Simulation summary

DFT-r2SCAN gives the (010) surface of NaCuSn2F10·2H2O (P1) a surface energy per unit area of 0.23 J m-2.

DFT-r2SCAN predicts that the (11-23) surface of Ga<sub>4</sub>Ni<sub>3</sub>V<sub>12</sub>N<sub>4</sub>S (R3, No. 146) (no spin) has a surface energy per unit area of 2.44 J m-2.

DFT-r2SCAN gives the (11-20) surface of BaSiF6 (R-3m) a surface energy per unit area of 0.34 J m-2.

r²SCAN+rVV10 predicts that the (01-11) surface of Co<sub>6</sub>MnSc<sub>4</sub>Si (P-3m1, No. 164) has a surface energy per unit area of 2.23 J m-2.